monoclinic C2 Ta2 Ti1 (C2/c, No. 15), N replacing C, 1 in 12 by r2SCAN+D3(BJ)-ATM -> near-Fermi-level density of states (DOS, window half-width ≈ 0.4 eV) 0.471 states/eV per atom
tetragonal Au2 Ir1 Sc1 (P4/mmm, No. 123), Ti replacing Sc, 1 in 8 by PET-OMat-S (machine-learned potential) -> ΔE_sub 1.09 eV
trigonal Cs1 Fe1 O8 S2 (P-3, No. 147) by HSE06 (remark: not the ground state) -> unit-cell edge length a 4.947 Å, c 8.946 Å
orthorhombic Al3 As2 Ga1 P2 (Cmm2, No. 35), neutral P antisite on the As site, 32-atom cell by DD-r2SCANH -> computed max. energy gap near EF 2.197 eV, computed energy of the lowest unoccupied state relative to the highest occupied state 2.197 eV
monoclinic Cr1 Se6 Ta2 (C2/m, No. 12), nanosheet, 1 layer by rVV10 -> net magnetic moment μ 0.28 μB per atom
monoclinic N2 O6 Pd1 (P21/c, No. 14), nanosheet, 2 layers by optB88-vdW -> hole conductivity effective mass (directional harmonic mean) 3.142 mₑ
hexagonal Ag1 Al2 Au1 O4 (P-6m2, No. 187), Cd replacing Al, 1 in 8 by r²SCAN (remark: doubtful: the moment doesn't fit the electron count, so bands are partly filled on this k-mesh) -> net spin magnetic moment per cell 0.787 Bohr magnetons, largest local spin magnetic moment μ_spin 0.135 Bohr magnetons
monoclinic Co1 Pt1 Se4 (C2/m, No. 12), nanosheet, 1 layer by r2SCAN+rVV10 -> cleavage energy 0.67 J/m²
monoclinic Ca2 Cu9 Sr1 (C2/m, No. 12), (100) surface plane, 8.4 Å film by r2SCAN+D3(BJ) -> computed energy gap 0.00 eV
YAl3O6, (100) film, about 10 Å thick (on the ordered crystal's own axes), with Lu for the outermost Al by r²SCAN -> conduction band minimum below the vacuum level 1.17 eV
orthorhombic Ag2 O3 (Fdd2, No. 43) by B3LYP -> computed max. energy gap near EF 2.184 eV, computed energy of the lowest unoccupied state relative to the highest occupied state 2.184 eV
tetragonal Au1 Sr2 (I4/mcm, No. 140), Zn replacing Au, 1 in 8 by BEEF-vdW (remark: doubtful: it includes the strain energy of another functional's geometry) -> ΔE_sub 1.21 eV